Computed values

Calculations on Ba3Mg4La(110) in P4/mmm (t_film = 14.6 Å) with HSE06 yield a calculated E_gap of 0.00 eV.